Relaxed structures from a DFT study of a Si vacancy near the interface of HfO2 on Si(001)

They can include metastable forms and reference structures, such as a clean host or a free molecule. Learned potentials proposed many of the starting structures, and made any amorphous part.

A periodic cell (H8Hf78O180Si207, charge -1, net moment 1 μB), relaxed in HSE06:
473
Lattice="10.8885 10.8885 0 -10.8885 10.8885 0 -0.3885 -0.5417 31.6355" pbc="T T T"
O 1.353 9.334 0.206
O 1.311 20.206 0.2
O 1.193 4.119 0.311
O 1.182 15.008 0.318
Si -3.252 8.377 0.404
Si 7.638 8.364 0.419
Si 0.178 10.459 0.422
Si 0.151 21.343 0.429
Si -5.527 10.699 0.454
Si 5.386 10.7 0.475
Si 2.407 3.049 0.57
Si 2.401 13.942 0.569
Si -0.015 5.162 0.675
Si 2.407 8.2 0.737
Si -5.054 15.839 0.749
Si -0.027 16.052 0.681
Si 2.367 19.08 0.741
Si -3.451 14.048 0.781
Si 7.443 14.003 0.814
Si 5.844 15.809 0.752
Si 1.23 1.288 1.695
Si 9.323 9.443 1.74
Si -1.56 9.476 1.713
Si 1.239 12.182 1.704
Si -1.583 4.001 1.947
Si -4.19 6.769 1.898
Si 6.698 6.769 1.927
Si -6.968 9.48 1.894
Si 3.95 9.479 1.921
Si -4.36 12.205 1.882
Si 6.547 12.157 1.943
Si 3.978 4.079 1.952
Si 1.145 6.722 1.998
Si -1.59 14.897 1.96
Si 3.975 14.96 1.952
Si 1.117 17.603 2.02
Si -2.861 10.875 3.148
Si -0.179 2.563 3.162
Si -5.599 8.107 3.236
Si -0.262 8.139 3.216
Si 8.003 10.757 3.228
Si -8.349 10.878 3.196
Si 2.558 10.884 3.2
Si -0.154 13.476 3.175
Si 2.589 5.409 3.307
Si -2.839 5.452 3.308
Si 5.288 8.082 3.282
Si -5.669 13.532 3.322
Si 5.215 13.518 3.319
Si -2.846 16.333 3.339
Si 2.591 16.303 3.299
Si -0.291 19.001 3.265
Si 1.163 3.986 4.532
Si -4.223 9.511 4.532
Si 1.152 9.512 4.533
Si 1.15 20.382 4.54
Si 9.352 12.144 4.574
Si -7.032 12.186 4.641
Si -1.539 12.22 4.592
Si -4.261 14.928 4.626
Si 1.205 14.876 4.56
Si 6.631 14.931 4.588
Si 3.922 17.679 4.631
Si -1.516 6.796 4.665
Si 3.915 6.772 4.67
Si 6.684 9.343 4.691
Si 3.891 12.162 4.66
Si -1.515 17.63 4.737
Si 2.455 2.642 5.949
Si -0.147 5.381 5.932
Si 2.506 8.15 5.933
Si -5.586 10.855 5.926
Si -0.184 10.853 5.936
Si 7.999 13.545 5.919
Si 2.536 19.047 5.93
Si 5.243 5.357 6.018
Si -2.906 8.169 5.954
Si 5.301 10.786 5.954
Si 10.662 10.776 5.956
Si 2.546 13.555 5.969
Si -2.829 13.656 6.001
Si -0.115 16.235 5.983
Si 5.278 16.291 5.961
Si -2.938 18.782 6.206
Si 1.119 1.279 7.299
Si -1.534 4.033 7.269
Si 3.809 4.009 7.286
Si -4.256 6.792 7.292
Si 1.175 6.766 7.307
Si 3.914 9.449 7.293
Si -6.967 9.506 7.27
Si -1.551 9.519 7.316
Si 1.175 12.211 7.298
Si 6.645 12.18 7.301
Si -4.249 12.261 7.278
Si 3.915 14.928 7.319
Si 1.224 17.654 7.304
Si 9.338 9.406 7.362
Si -1.558 15.096 7.446
Si -4.302 17.276 7.677
Si -2.88 5.421 8.612
Si -5.628 8.142 8.643
Si 2.558 10.843 8.622
Si -8.327 10.869 8.618
Si -5.62 13.644 8.621
Si -0.161 13.624 8.617
Si -0.202 2.677 8.651
Si 2.521 5.413 8.686
Si -0.199 8.137 8.657
Si 5.231 8.057 8.676
Si 7.982 10.811 8.685
Si -2.907 10.9 8.664
Si 5.285 13.553 8.657
Si 2.574 16.301 8.686
Si -0.162 18.957 8.701
Si -4.257 15.357 9.592
Si -1.566 17.435 9.828
Si -1.543 1.322 10.012
Si 1.147 4.039 10.024
Si -4.231 4.071 9.969
Si -6.944 6.779 10.03
Si -1.551 6.763 10.014
Si 6.6 9.426 10.018
Si -9.662 9.49 9.976
Si -4.288 9.52 10.001
Si 1.167 9.534 9.98
Si 3.898 12.187 10.001
Si -6.993 12.251 9.976
Si -1.547 12.319 9.972
Si 1.201 14.925 10.031
Si 3.839 6.808 10.066
Si -2.91 13.889 11.099
Si 8.006 7.98 11.245
Si -0.13 -0.03 11.321
Si -2.88 2.735 11.338
Si 5.282 5.432 11.301
Si -2.953 8.112 11.341
Si -5.651 10.906 11.349
Si -0.174 10.936 11.311
Si 2.529 2.68 11.369
Si -5.578 5.396 11.368
Si -0.19 5.413 11.395
Si -8.303 8.167 11.357
Si 2.489 8.189 11.38
Si 5.234 10.82 11.364
Si 2.561 13.556 11.377
Si -0.144 16.339 11.351
Si 9.348 9.434 12.517
Si -4.289 12.472 12.469
Si -1.556 9.533 12.559
Si 6.577 12.292 12.609
Si 3.931 4.053 12.661
Si 6.626 6.736 12.736
Si 1.199 6.783 12.722
Si 3.946 14.912 12.706
Si -1.53 14.996 12.704
Si 1.265 17.663 12.698
Si 1.185 1.321 12.764
Si -1.539 4.057 12.778
Si -4.265 6.745 12.784
Si -6.989 9.522 12.758
Si 3.864 9.491 12.777
Si 1.186 12.227 12.766
Si -2.922 11.038 13.707
Si 7.995 10.892 13.756
Si -0.235 8.176 13.941
Si -0.19 19.033 13.92
Si -0.133 2.724 14.142
Si 2.636 5.422 14.053
Si -5.662 8.116 14.111
Si 5.222 8.08 14.096
Si -5.617 13.619 14.065
Si -0.149 13.645 14.106
Si 5.274 13.573 14.112
Si -2.897 16.276 14.149
Si 2.659 16.304 14.07
Si -2.9 5.381 14.184
Si -8.347 10.87 14.165
Si 2.528 10.873 14.174
Si 6.67 9.59 15.12
Si -4.214 9.671 15.075
Si -1.652 1.299 15.25
Si -1.655 12.24 15.25
Si -1.447 6.792 15.392
Si -9.771 9.424 15.393
Si 1.103 9.435 15.401
Si -1.424 17.662 15.368
Si 1.299 4.104 15.48
Si -6.92 12.222 15.503
Si 3.954 12.2 15.543
Si -4.302 14.938 15.55
Si 1.298 14.993 15.475
Si -4.296 4.025 15.573
Si -6.955 6.736 15.598
Si 3.919 6.724 15.591
Si 8.111 8.349 16.403
Si -2.798 8.403 16.377
Si -0.578 10.627 16.525
Si 10.322 10.598 16.534
Si 1.979 7.626 16.609
Si 1.985 18.508 16.613
Si 0.322 5.881 16.682
Si -5.345 10.907 16.711
Si 5.547 10.875 16.721
Si -3.218 13.207 16.728
Si 7.682 13.17 16.729
Si 0.326 16.761 16.684
Si 2.908 2.977 16.85
Si 2.905 13.871 16.864
Si 5.136 5.21 17.073
Si 5.145 16.105 17.072
O -1.732 9.523 17.17
O 9.172 9.49 17.181
O -3.95 7.745 17.273
O 6.994 7.663 17.321
O -4.259 12.027 17.281
O 6.633 11.998 17.283
O 4.025 4.025 17.535
O 4.022 14.931 17.536
H -2.495 2.811 17.918
O -5.898 9.941 17.937
H -2.522 13.749 17.921
O -0.3 0.418 18
H 2.186 8.05 18.012
O 5.006 9.906 17.951
O -0.301 11.324 17.995
H 2.189 18.939 18.014
O 2.34 2.313 18.233
O -0.031 5.426 18.193
O -0.032 16.314 18.196
O 2.35 13.231 18.264
O -5.138 5.775 18.493
O 5.724 5.762 18.503
Hf -4.911 8.017 19.012
Hf 5.98 8.002 19.014
Hf -1.659 10.238 19.285
Hf 9.227 10.231 19.289
Hf 0.999 1.403 19.43
O -3.161 8.977 19.4
O 7.72 8.98 19.408
Hf 1 12.293 19.436
O -9.21 10.309 19.529
O 1.68 10.311 19.527
O -6.975 7.911 19.566
O 3.912 7.905 19.572
Hf -7.204 10.019 19.689
Hf 3.686 10.011 19.697
O -0.311 2.844 19.77
O -0.31 13.732 19.776
Hf -0.769 4.863 19.942
O -2.302 6.153 19.851
O -2.805 11.78 19.882
O 8.081 11.779 19.881
O -6.559 11.969 19.944
O 4.328 11.964 19.937
Hf -0.766 15.751 19.947
O -2.303 17.039 19.86
O 5.966 13.91 20.045
O -4.915 13.908 20.051
Hf -6.945 14.072 20.214
Hf 3.934 14.071 20.205
O -0.777 8.761 20.299
O -0.78 19.647 20.307
Hf -4.057 4.966 20.439
Hf -4.054 15.85 20.448
O 2.488 4.578 20.484
O 2.482 15.468 20.487
O -2.381 3.78 20.629
O -5.393 9.745 20.605
O 5.492 9.745 20.62
O -2.377 14.668 20.64
O -4.367 7.129 20.717
O 6.519 7.124 20.724
O -0.398 0.388 20.757
O -0.396 11.277 20.758
Hf -4.641 11.797 20.776
Hf 6.244 11.799 20.773
O 2.089 1.994 21.042
O 2.087 12.879 21.048
O 4.815 15.962 21.041
O 4.819 5.069 21.053
Hf 3.344 6.63 21.134
Hf 3.343 17.522 21.131
Hf -2.508 7.855 21.161
Hf -2.511 18.742 21.167
Hf -1.673 2.017 21.358
Hf -1.672 12.904 21.365
O 0.34 5.283 21.532
Hf -10.031 9.591 21.465
Hf 0.856 9.59 21.465
O 0.339 16.173 21.539
O 1.521 7.656 21.573
O -7.941 10.085 21.617
O 2.945 10.086 21.621
O 1.52 18.545 21.576
O -3.269 9.893 21.891
O 7.621 9.891 21.896
O -3.562 12.823 22.19
O 7.327 12.825 22.183
O -6.853 13.786 22.24
O 4.031 13.791 22.235
Hf 1.66 3.82 22.274
O -6.461 7.684 22.318
O 4.426 7.683 22.323
Hf 1.662 14.711 22.279
O -1.747 6.368 22.421
O -1.747 17.26 22.429
O -0.224 2.826 22.547
O -3.988 4.957 22.487
O -3.984 15.84 22.496
O -5.646 11.37 22.641
O 5.244 11.378 22.642
O -0.221 13.714 22.552
Hf -7.696 11.763 22.733
Hf 3.195 11.767 22.733
O -0.695 8.749 22.848
Hf -5.185 9.126 22.753
Hf 5.703 9.125 22.755
O 3.04 5.451 22.931
O 3.041 16.343 22.931
O -0.692 19.64 22.857
Hf 0.162 6.775 22.994
Hf 0.163 17.666 23
O -3.472 7.968 23.241
O 7.414 7.967 23.246
O -9.8 10.661 23.248
Hf -5.87 15.432 23.223
Hf 5.018 15.433 23.217
O 1.086 10.655 23.254
O -1.649 11.652 23.4
O 9.235 11.654 23.402
O 2.036 2.268 23.664
Hf -2.267 9.758 23.715
Hf 8.622 9.758 23.718
O 2.038 13.156 23.669
Hf -3.046 6.015 24.02
Hf -3.046 16.904 24.026
Hf 0.212 1.488 24.08
O 0.869 5.054 24.056
Hf -4.107 12.383 24.1
Hf 0.214 12.376 24.084
Hf 6.782 12.385 24.094
O 0.871 15.943 24.062
O 1.64 7.737 24.344
O 1.641 18.626 24.35
O -4.212 10.363 24.423
O 6.672 10.364 24.424
O -4.922 14.133 24.396
O 5.971 14.135 24.385
O -5.143 5.995 24.519
O 5.743 5.995 24.523
O -7.574 10.641 24.487
O 3.318 10.642 24.485
O -0.948 6.654 24.84
O -5.905 8.591 24.76
O 4.982 8.59 24.763
O -0.948 17.544 24.846
Hf 2.618 6.001 24.947
Hf 2.62 16.889 24.953
O 3.672 4.256 25.09
O 3.675 15.145 25.091
O -2.335 4.421 25.225
O -2.334 15.312 25.232
Hf -9.221 9.588 25.265
Hf 1.67 9.589 25.256
O 0.257 2.862 25.541
O 0.254 13.752 25.544
O -5.752 12.226 25.612
O 5.138 12.231 25.611
O -2.029 9.612 25.706
O 8.856 9.611 25.71
Hf -0.366 4.805 25.77
O -3.224 7.048 25.843
O -10.151 11.299 25.784
O 0.743 11.3 25.788
O -2.9 12.404 25.772
O 7.986 12.402 25.772
Hf -0.364 15.697 25.778
O -3.227 17.935 25.85
Hf -6.096 10.273 25.897
Hf 4.8 10.276 25.894
Hf -5.198 7.256 26.108
Hf 5.688 7.258 26.113
Hf -6.498 13.893 26.404
Hf 4.389 13.892 26.407
O 1.42 5.661 26.546
O -7.216 6.831 26.496
O 3.666 6.831 26.493
Hf -1.461 7.773 26.57
O 1.425 16.557 26.554
Hf -1.463 18.664 26.575
O 0.355 8.725 26.719
O 0.35 19.618 26.728
O -7.827 9.5 26.782
O 3.068 9.497 26.776
Hf -3.071 3.28 26.868
O -4.932 4.167 26.912
Hf -3.071 14.172 26.873
O -4.934 15.056 26.916
O -4.658 9.185 27.056
O 6.232 9.189 27.057
Hf -2.857 10.746 27.324
Hf 8.028 10.748 27.325
Hf 0.498 1.824 27.36
O 2.527 2.689 27.352
O -1.09 3.386 27.362
Hf 0.499 12.716 27.362
O 2.525 13.583 27.35
O -1.091 14.279 27.367
O -0.977 5.992 27.515
O -0.977 16.883 27.52
O -1.047 0.491 27.869
O -1.046 11.382 27.868
O -6.369 11.191 27.956
O 4.52 11.193 27.958
O -3.757 12.576 28.044
O 7.133 12.579 28.047
Hf 2.347 6.644 28.121
O -4.761 6.719 28.127
O 6.119 6.725 28.133
Hf 2.362 17.546 28.132
O -1.961 8.903 28.212
O 8.918 8.9 28.22
O -9.441 11.101 28.556
O 1.453 11.102 28.55
O -3.043 4.317 28.747
O 3.691 5.265 28.684
Hf -0.051 9.72 28.694
O 3.699 16.162 28.698
Hf -0.058 20.609 28.707
Hf -7.754 9.926 28.805
Hf 3.137 9.919 28.789
O -6.137 13.819 28.785
O 4.748 13.819 28.773
O -3.049 15.207 28.75
Hf -5.019 4.867 28.9
Hf -5.023 15.761 28.905
Hf -0.779 4.62 29.031
O 1.66 8.447 28.979
O -9.236 8.455 28.99
Hf -0.773 15.514 29.035
O 0.548 2.968 29.091
O 0.551 13.861 29.092
Hf 2.522 3.601 29.176
O 1.222 5.349 29.188
O -6.515 8.427 29.244
Hf -4.533 8.467 29.193
Hf 6.374 8.469 29.204
O -3.936 10.423 29.19
O 6.955 10.428 29.191
Hf 2.523 14.496 29.175
O 1.227 16.245 29.189
O 4.397 8.458 29.272
Hf -5.228 12.037 29.291
Hf 5.66 12.037 29.296
O -3.405 7.364 30.509
O 7.486 7.351 30.524
O -0.634 10.212 30.532
O 10.224 10.214 30.54
O -6.432 10.849 30.665
O 4.493 10.881 30.701
O -5.48 4.786 30.821
O -8.114 13.309 30.769
O 2.769 13.319 30.768
O -5.507 15.721 30.822
O -1.09 5.088 30.929
H -3.635 13.164 30.935
O -1.092 15.981 30.931
H 7.251 13.104 30.969
H 2.664 6.988 31.209
H 2.616 17.848 31.22
O -4.805 9.007 31.606
O 6.104 9.01 31.616

A periodic cell (H8Hf78O180Si207, charge -2), relaxed in HSE06:
473
Lattice="10.8885 10.8885 0 -10.8885 10.8885 0 -0.3885 -0.5417 31.6355" pbc="T T T"
O 1.379 9.304 0.213
O 1.325 20.213 0.185
O 1.205 4.115 0.291
O 1.202 14.988 0.299
Si -3.242 8.345 0.391
Si 7.648 8.351 0.408
Si 0.204 10.43 0.428
Si -5.514 10.68 0.441
Si 0.165 21.352 0.421
Si 5.385 10.675 0.474
Si 2.424 3.053 0.566
Si 2.42 13.921 0.559
Si 0.023 5.174 0.69
Si -5.041 15.834 0.75
Si -0.004 16.034 0.674
Si 2.389 19.085 0.712
Si 2.437 8.179 0.758
Si -3.438 14.041 0.768
Si 7.458 13.999 0.81
Si 5.851 15.796 0.755
Si 1.249 1.292 1.69
Si -1.537 9.43 1.699
Si 9.333 9.454 1.714
Si 1.265 12.157 1.7
Si -1.564 4.01 1.938
Si -4.188 6.758 1.901
Si 6.721 6.759 1.925
Si -6.955 9.477 1.888
Si 3.979 9.45 1.949
Si 6.557 12.148 1.928
Si -4.342 12.187 1.857
Si -1.571 14.883 1.948
Si 3.99 4.077 1.951
Si 1.208 6.699 2.049
Si 3.987 14.939 1.951
Si 1.15 17.6 1.985
Si -2.853 10.828 3.113
Si -0.148 2.584 3.156
Si -5.601 8.093 3.235
Si -0.227 8.118 3.231
Si 8.019 10.758 3.218
Si -8.332 10.88 3.189
Si 2.581 10.865 3.21
Si -0.14 13.45 3.155
Si -0.258 19.008 3.21
Si -2.828 5.446 3.308
Si 5.333 8.062 3.316
Si -5.659 13.514 3.292
Si 5.222 13.495 3.323
Si -2.821 16.321 3.332
Si 2.599 16.29 3.284
Si 2.681 5.41 3.378
Si 1.206 3.988 4.544
Si -4.219 9.491 4.525
Si -1.511 12.145 4.543
Si 1.211 14.861 4.54
Si 1.154 20.389 4.517
Si 1.206 9.473 4.556
Si -7.015 12.185 4.634
Si 9.367 12.167 4.55
Si -4.259 14.904 4.594
Si 6.634 14.925 4.583
Si 3.91 17.67 4.629
Si -1.497 6.781 4.67
Si 6.739 9.335 4.703
Si 3.906 12.136 4.68
Si -1.483 17.671 4.681
Si 4.071 6.715 4.787
Si -0.117 5.377 5.939
Si -2.899 8.153 5.949
Si -5.592 10.83 5.919
Si -0.16 10.818 5.929
Si 10.697 10.826 5.93
Si 8.007 13.548 5.916
Si -2.844 13.556 5.89
Si -0.138 16.226 5.922
Si 2.506 19.032 5.922
Si 2.521 2.671 5.965
Si 2.593 8.12 5.958
Si 5.323 10.754 5.967
Si 2.537 13.54 5.963
Si 5.27 16.282 5.955
Si -5.379 16.243 6.191
Si -2.875 18.779 6.204
Si 1.155 1.308 7.287
Si -1.52 4.033 7.266
Si 3.906 4.026 7.298
Si -4.261 6.782 7.286
Si 1.22 6.752 7.312
Si -6.988 9.487 7.26
Si -1.539 9.497 7.313
Si 9.356 9.469 7.304
Si -4.253 12.23 7.267
Si 1.129 12.233 7.302
Si 6.646 12.186 7.296
Si 3.892 14.929 7.311
Si -1.742 15.131 7.256
Si 1.168 17.645 7.291
Si 4.01 9.38 7.354
Si -3.604 16.949 7.934
Si -0.184 2.683 8.649
Si -2.879 5.415 8.606
Si 5.45 7.909 8.632
Si -5.646 8.127 8.633
Si -8.347 10.849 8.614
Si 2.566 10.832 8.596
Si 5.269 13.557 8.647
Si -0.297 13.69 8.556
Si 2.578 5.407 8.69
Si -0.176 8.12 8.65
Si 7.982 10.821 8.678
Si -2.912 10.873 8.653
Si -5.63 13.573 8.659
Si 2.532 16.304 8.666
Si -0.2 19.008 8.672
Si -4.286 15.208 9.712
Si -1.791 17.649 9.762
Si -1.545 1.334 10.002
Si 1.174 4.041 10.017
Si -4.244 4.074 9.96
Si -6.977 6.772 10.017
Si -1.542 6.754 10.005
Si 3.922 6.81 10.036
Si -9.69 9.491 9.972
Si -4.302 9.498 9.994
Si 1.186 9.523 9.97
Si 6.548 9.472 10.008
Si -7.015 12.201 9.988
Si 3.85 12.216 9.987
Si -1.571 12.308 9.96
Si 1.096 14.957 9.978
Si -2.953 13.795 11.166
Si -0.324 16.369 11.232
Si -0.145 -0.017 11.325
Si -2.886 2.744 11.331
Si 5.267 5.39 11.337
Si -2.958 8.096 11.33
Si 7.934 8.103 11.315
Si -8.346 8.153 11.348
Si 2.527 8.168 11.347
Si -0.177 10.926 11.284
Si 2.482 13.589 11.335
Si 2.529 2.669 11.376
Si -5.604 5.395 11.354
Si -0.178 5.407 11.388
Si -5.676 10.86 11.36
Si 5.196 10.864 11.354
Si -1.562 9.525 12.543
Si -4.323 12.405 12.515
Si 9.326 9.492 12.561
Si 6.551 12.321 12.602
Si 1.149 17.654 12.62
Si 3.912 4.038 12.694
Si 6.596 6.742 12.746
Si 1.215 6.784 12.704
Si 1.158 12.233 12.748
Si 3.891 14.922 12.675
Si -1.579 14.992 12.691
Si 1.175 1.323 12.771
Si -1.541 4.062 12.772
Si -4.282 6.736 12.772
Si -7.023 9.491 12.764
Si 3.851 9.501 12.764
Si -2.935 10.995 13.727
Si 7.963 10.938 13.781
Si -0.232 8.171 13.92
Si -0.222 19.041 13.919
Si 2.579 16.312 14.017
Si -0.145 2.728 14.149
Si 2.62 5.416 14.068
Si -5.685 8.095 14.109
Si 5.198 8.09 14.101
Si -5.639 13.594 14.089
Si 5.233 13.596 14.093
Si -0.176 13.653 14.089
Si -2.912 5.382 14.175
Si -8.364 10.862 14.171
Si 2.507 10.879 14.156
Si -2.924 16.28 14.15
Si -4.234 9.639 15.088
Si 6.652 9.599 15.123
Si -1.672 12.236 15.244
Si -1.671 1.326 15.275
Si -1.449 6.791 15.377
Si -9.793 9.419 15.393
Si 1.088 9.437 15.391
Si -1.447 17.663 15.368
Si 1.284 4.105 15.496
Si -6.941 12.204 15.527
Si 3.934 12.202 15.527
Si 1.271 14.993 15.462
Si -4.327 4.036 15.559
Si -7.007 6.719 15.566
Si 3.902 6.729 15.599
Si -4.318 14.931 15.555
Si -2.802 8.387 16.38
Si 8.094 8.356 16.401
Si -0.59 10.627 16.522
Si 10.304 10.604 16.534
Si 1.963 7.632 16.612
Si 1.961 18.504 16.613
Si 0.308 5.883 16.688
Si -5.353 10.892 16.718
Si 5.528 10.882 16.719
Si -3.231 13.199 16.727
Si 7.648 13.192 16.737
Si 0.304 16.759 16.679
Si 2.884 13.866 16.848
Si 2.897 2.976 16.863
Si 5.125 5.211 17.076
Si 5.11 16.103 17.06
O -1.744 9.521 17.17
O 9.155 9.497 17.185
O -3.934 7.711 17.289
O 6.979 7.67 17.322
O -4.268 12.016 17.284
O 6.606 12.011 17.288
O 4.018 4.024 17.549
O 4.002 14.918 17.533
H -2.556 2.852 17.934
H -2.531 13.736 17.921
O -0.304 0.414 18.005
H 2.164 8.065 18.014
O -5.892 9.922 17.95
O 4.99 9.914 17.953
O -0.312 11.318 17.997
H 2.183 18.925 18.015
O -0.048 5.437 18.203
O 2.322 13.222 18.245
O -0.049 16.306 18.193
O 2.338 2.325 18.258
O -5.181 5.779 18.484
O 5.719 5.762 18.507
Hf -4.919 8.007 19.004
Hf 5.972 8.005 19.015
Hf -1.67 10.233 19.285
Hf 9.219 10.231 19.292
Hf 0.991 1.401 19.436
O -3.172 8.974 19.403
O 7.713 8.979 19.411
Hf 0.99 12.291 19.431
O -9.213 10.309 19.536
O 1.674 10.311 19.531
O -6.982 7.912 19.573
O 3.906 7.908 19.575
Hf -7.206 10.017 19.697
Hf 3.68 10.014 19.697
O -0.319 2.843 19.774
O -0.319 13.731 19.779
O -2.313 6.147 19.858
O -2.813 11.778 19.885
O 8.075 11.78 19.888
O -6.566 11.969 19.944
O 4.322 11.968 19.94
Hf -0.774 15.75 19.946
O -2.31 17.039 19.863
Hf -0.774 4.861 19.95
O -4.925 13.908 20.054
O 5.963 13.909 20.051
Hf -6.958 14.074 20.203
Hf 3.93 14.074 20.205
O -0.788 8.76 20.306
O -0.786 19.647 20.309
Hf -4.062 4.963 20.447
Hf -4.063 15.852 20.445
O 2.48 4.582 20.487
O 2.48 15.472 20.485
O -2.385 3.779 20.643
O 5.487 9.75 20.621
O -5.399 9.75 20.619
O -2.386 14.667 20.636
O -4.377 7.123 20.715
O 6.513 7.126 20.726
O -0.404 0.387 20.764
O -0.404 11.275 20.759
Hf -4.65 11.804 20.779
Hf 6.237 11.803 20.779
O 2.08 1.993 21.048
O 2.082 12.884 21.043
O 4.812 15.961 21.048
O 4.812 5.072 21.052
Hf 3.341 6.635 21.136
Hf 3.341 17.524 21.134
Hf -2.521 7.853 21.163
Hf -2.517 18.742 21.168
Hf -1.678 2.015 21.368
Hf -1.676 12.903 21.364
O 0.336 5.283 21.539
Hf -10.035 9.593 21.469
Hf 0.851 9.593 21.467
O 0.335 16.173 21.537
O 1.516 7.657 21.575
O -7.944 10.086 21.625
O 2.94 10.086 21.622
O 1.518 18.546 21.575
O -3.267 9.887 21.893
O 7.621 9.89 21.896
O -3.564 12.824 22.193
O 7.321 12.825 22.195
O -6.864 13.794 22.236
O 4.026 13.793 22.234
Hf 1.66 3.822 22.279
O -6.463 7.684 22.324
O 4.422 7.687 22.327
Hf 1.658 14.712 22.277
O -1.748 6.372 22.426
O -1.747 17.26 22.43
O -3.99 4.95 22.495
O -3.988 15.84 22.495
O -0.225 2.827 22.552
O -5.648 11.379 22.646
O 5.238 11.378 22.646
O -0.227 13.717 22.553
Hf -7.698 11.767 22.735
Hf 3.189 11.765 22.735
Hf -5.188 9.129 22.757
Hf 5.701 9.129 22.759
O 3.038 5.456 22.933
O -0.69 8.752 22.859
O 3.037 16.345 22.932
O -0.691 19.64 22.859
Hf 0.162 6.777 22.999
Hf 0.163 17.666 22.999
O -3.476 7.964 23.242
O 7.414 7.966 23.246
Hf -5.875 15.435 23.221
Hf 5.01 15.435 23.221
O -9.801 10.664 23.253
O 1.089 10.665 23.25
O -1.65 11.65 23.401
O 9.236 11.655 23.406
O 2.036 2.271 23.67
Hf -2.267 9.757 23.717
Hf 8.622 9.758 23.719
O 2.035 13.16 23.667
Hf -3.043 6.012 24.026
Hf -3.044 16.902 24.027
Hf 0.212 1.492 24.087
O 0.872 5.057 24.063
Hf -4.107 12.383 24.105
Hf 0.211 12.379 24.084
Hf 6.783 12.383 24.108
O 0.872 15.946 24.062
O 1.643 7.743 24.346
O 1.643 18.632 24.346
O -4.211 10.363 24.42
O 6.678 10.365 24.42
O -4.937 14.129 24.394
O 5.939 14.124 24.397
O -5.138 5.992 24.523
O 5.749 5.995 24.524
O -7.57 10.647 24.489
O 3.319 10.648 24.491
O -0.944 6.655 24.846
O -5.904 8.593 24.764
O 4.986 8.594 24.767
O -0.943 17.546 24.847
Hf 2.62 6.008 24.953
Hf 2.619 16.898 24.955
O 3.674 4.264 25.091
O 3.674 15.156 25.092
O -2.331 4.421 25.238
O -2.329 15.311 25.233
Hf -9.218 9.593 25.266
Hf 1.673 9.592 25.265
O 0.259 2.867 25.546
O 0.262 13.755 25.543
O -5.742 12.223 25.623
O 5.152 12.219 25.634
O -2.03 9.612 25.709
O 8.856 9.614 25.711
Hf -0.358 4.812 25.782
O -3.219 7.05 25.844
O -10.144 11.306 25.788
O 0.741 11.301 25.785
O -2.896 12.406 25.773
O 7.99 12.408 25.78
Hf -0.357 15.701 25.779
O -3.218 17.938 25.846
Hf -6.096 10.273 25.904
Hf 4.792 10.271 25.91
Hf -5.192 7.258 26.111
Hf 5.698 7.26 26.114
Hf -6.483 13.9 26.399
Hf 4.412 13.902 26.396
O -7.21 6.836 26.494
O 3.678 6.838 26.491
O 1.43 5.676 26.555
Hf -1.457 7.775 26.575
O 1.431 16.566 26.558
Hf -1.455 18.666 26.576
O 0.357 8.729 26.718
O 0.353 19.624 26.718
O -7.826 9.506 26.783
O 3.063 9.504 26.787
Hf -3.05 3.279 26.891
O -4.908 4.167 26.916
Hf -3.056 14.169 26.88
O -4.917 15.056 26.913
O -4.656 9.183 27.059
O 6.235 9.187 27.061
Hf -2.85 10.743 27.331
Hf 8.034 10.743 27.334
O 2.544 13.583 27.344
Hf 0.511 1.831 27.365
O 2.541 2.695 27.35
O -1.071 3.4 27.376
Hf 0.512 12.717 27.36
O -1.076 14.281 27.368
O -0.97 5.999 27.527
O -0.971 16.886 27.521
O -1.04 0.5 27.867
O -1.04 11.388 27.871
O -6.36 11.185 27.962
O 4.527 11.181 27.974
O -3.747 12.571 28.05
O -4.752 6.715 28.125
Hf 2.381 6.661 28.133
O 6.136 6.721 28.129
O 7.143 12.573 28.061
Hf 2.386 17.553 28.14
O -1.954 8.908 28.215
O 8.931 8.907 28.218
O 1.461 11.105 28.548
O -9.429 11.108 28.553
O 3.715 5.264 28.677
Hf -0.042 9.722 28.695
O 3.718 16.156 28.69
Hf -0.048 20.616 28.703
O -3.028 4.314 28.766
Hf -7.747 9.929 28.816
Hf 3.142 9.924 28.82
O -6.122 13.817 28.779
O 4.766 13.815 28.771
O -3.034 15.203 28.751
Hf -5.003 4.866 28.91
Hf -5.005 15.759 28.908
Hf -0.749 4.637 29.049
O -9.236 8.46 28.985
O 1.659 8.454 28.985
Hf -0.75 15.516 29.035
O 0.568 2.977 29.096
O 0.57 13.862 29.087
Hf 2.544 3.604 29.177
O 1.249 5.359 29.19
O -6.53 8.398 29.219
O 4.371 8.412 29.237
Hf -4.541 8.46 29.199
Hf 6.359 8.461 29.212
O -3.933 10.415 29.193
O 6.956 10.418 29.197
Hf 2.544 14.491 29.171
O 1.247 16.246 29.188
Hf -5.217 12.035 29.297
Hf 5.669 12.032 29.307
O -3.411 7.33 30.492
O -0.608 10.193 30.537
O 10.242 10.231 30.53
O -3.399 18.227 30.508
O -6.435 10.817 30.646
O 4.471 10.833 30.686
O -5.482 4.779 30.824
O -8.09 13.309 30.765
O 2.792 13.302 30.756
O -5.497 15.715 30.819
O -1.041 5.131 30.945
H -3.635 13.163 30.915
O -1.075 15.97 30.926
H 7.254 13.103 30.96
H 2.691 6.964 31.229
H 2.648 17.883 31.179
O -4.797 8.981 31.579
O 6.097 8.985 31.589
